First-principles data

compound & case & method & remark & activation barrier (from the adsorbed state) [eV] & transition-state energy (relative to the separated reactants) [eV] & reverse barrier [eV] \\
\hline
amorphous SiO₂ surface with a coverage of 4.1 OH/nm² & etch step (*O)3Si(OH) + H2O(g) → (*O)2Si(OH)2 + *OH (H2O breaking the Si-O back bond, with a neighbouring group of the surface as the proton's relay), reacting Si initially has O nearest neighbors at 1.59, 1.62, 1.64 and 1.65 Å and loses its bond to the one at 1.65 Å, 1.45 nm² cell & HSE06-D3(BJ)//r2SCAN+rVV10 & r2SCAN+rVV10 missed its lab check on barriers; a higher saddle may lie on the way; one patch of a glass that a learned potential made; one site of one small amorphous model; the surface is metastable, as it has a lower form & 1.61 & 0.95 & 1.67 \\